r2SCAN+rVV10 predicts that the etch step (*N)3SiF + HCl(g) → (*N)2SiClF + *NH (HCl breaking the Si-N back bond) on NH2/NH-terminated a-Si3N4 (4.3 NH2 nm⁻², 4.3 NH nm⁻²) (at the Si that starts bonded to F at 1.60, N at 1.73, N at 1.76 and N at 1.78 Å, whose 1.73 Å bond breaks, 1.16 nm² cell) (remark: one patch of a glass that a learned potential made; one site of one small amorphous model; the surface is metastable, as it has a lower form) has a zero-point correction to the transition-state energy (relative to the separated reactants) of 0.14 eV.
r2SCAN+rVV10 gives the reaction Se-Se + HF → Se-F + H-Se of one molecule with one Se-Se bond in As2Se3 glass (at one 2.35 Å bond picked for a low transition state, with the attacked Se bonded to 1 Se and 1 As, and the leaving Se to 1 Se and 1 As at an angle of 92° to the bond) (remark: a learned potential made the glass; other bonds change too; the highest of 2 saddles; the attacked bond doesn't fully break; a higher saddle may lie on the way) a zero-point correction to the transition-state energy (relative to the free gas and the empty glass) of -0.03 eV.
r2SCAN+rVV10 gives the reaction Si-O + HBr → Si-Br + H-O of one molecule with one Si-O bond in amorphous Si4O5N2 (at one 1.66 Å bond picked as typical, with the attacked Si bonded to 3 O and 1 N, and the leaving O to 2 Si at an angle of 93° to the bond) (remark: a learned potential made the glass; the attacked bond doesn't fully break) a zero-point correction to the transition-state energy (relative to the free gas and the empty glass) of 0.02 eV and a zero-point correction to the reaction energy (from the free gas and the empty glass) of 0.15 eV.
r2SCAN+rVV10 gives the reaction Ga-O + HF → Ga-F + H-O of one molecule with one Ga-O bond in amorphous Ga2O3 (at one 1.84 Å bond picked as typical, with the attacked Ga bonded to 5 O, and the leaving O to 3 Ga at angles of 99° and 129° to the bond) (remark: a learned potential made the glass; other bonds change too; the attacked bond doesn't fully break) a zero-point correction to the transition-state energy (relative to the free gas and the empty glass) of 0.05 eV and a zero-point correction to the reaction energy (from the free gas and the empty glass) of 0.11 eV.
r2SCAN+rVV10 gives the reaction Si-O + HBr → Si-Br + H-O of one molecule with one Si-O bond in amorphous SiO2 with one OH group per six Si atoms (Si36O75H6 model) (at one 1.63 Å bond picked for a low transition state, with the attacked Si bonded to 4 O, and the leaving O to 2 Si at an angle of 136° to the bond) (remark: the glass is a bond-switching model; rough, as the saddle's unstable mode wasn't resolved) a zero-point correction to the transition-state energy (relative to the free gas and the empty glass) of 0.05 eV.
r2SCAN+rVV10 predicts that the reaction Si-C + CH3OH → Si-OCH3 + H-C of one molecule with one Si-C bond in amorphous silicon oxycarbide with 9% C and no H (modelled as Si42C10O64) (at one 1.93 Å bond picked as typical, with the attacked Si bonded to 2 O and 2 C, and the leaving C to 4 Si at angles of 109°, 113° and 117° to the bond) (remark: the glass is a bond-switching model) has a zero-point correction to the transition-state energy (relative to the free gas and the empty glass) of -0.03 eV.
r2SCAN+rVV10 gives the reaction Mg-O-H* + AlMe3 → Mg-O-AlMe2* + CH4 (next cycle's ligand exchange; following O-H* + MgCp2 → O-Mg(C5H5)* + CpH and then O-Mg(C5H5)* + H2O → O-Mg(OH)* + CpH; the grafted Mg is bonded to two O and one OH of the surface) on α-cristobalite SiO2(101) surface with 4.9 single silanol groups/nm² (1.63 nm² cell) (remark: the reference surface relaxed to a lower form; the starting fragment isn't quite the equation's; the surface rearranged as it relaxed) a zero-point correction to the transition-state energy (relative to the separated reactants) of -0.10 eV and a zero-point correction to the reaction energy (from the separated reactants to the separated products) of -0.03 eV.
r2SCAN+rVV10 predicts that the reaction CCTBA → CO* + C11H10Co2O5* (dissociative adsorption) on unpassivated Al(111) surface (1.10 nm² cell) has a zero-point correction to the transition-state energy (relative to the separated reactants) of -0.07 eV and a zero-point correction to the reaction energy (from the separated reactants to the product) of -0.06 eV.